Simulation summary

When the reaction O-SiH3* + OH → O-SiH2(OH)* + H (ligand's substitution by a radical; following O-H* + SiH3(NiPr2) → O-SiH3* + HNiPr2; the grafted Si is bonded to one O of the surface) on α-cristobalite SiO2(101) slab with 4.9 single Si–OH groups per square nanometer of surface (cell area 1.63 nm²) is calculated with RPBE//r2SCAN+rVV10 (remark: not checked against measurements), the energy of reaction ΔEr (reactants and products both separated) is -1.70 eV, the reaction energy from isolated reactants to adsorbed products (before desorption) is -1.61 eV and the ΔE for desorption of the volatile product is -0.09 eV. When the etch step *RuO3 + *F → RuO3F(g) (the Ru is an adatom, and takes F from the terrace) on Ru(10-10) with 1.1 F per nm² on its terrace (0.92 nm² cell) is calculated with r2SCAN+rVV10 (remark: not checked against measurements; its electronic state is in doubt; r2SCAN+rVV10's magnetism here may be an artefact; the initial surface has a lower form), the ΔEr for forming the adsorbed products, before they desorb is -0.09 eV. When the formation of AlH* and N(CH3)3* from AlH(N(CH3)3)* on the Ni2Al3(10-11) surface terminated by Al atoms is calculated with r2SCAN+rVV10//rev-vdW-DF2 (remark: this method puts whole depositions too far uphill), the ΔrE for separately adsorbed species is -0.13 eV. We ran optB88-vdW//rev-vdW-DF2 on the reaction Zr(MeCp)* → Zr* + (MeCp)* on Al-terminated D023-ZrAl3(110) (remark: this method puts whole depositions too far uphill) and found that its ΔrE for separately adsorbed species is 1.94 eV.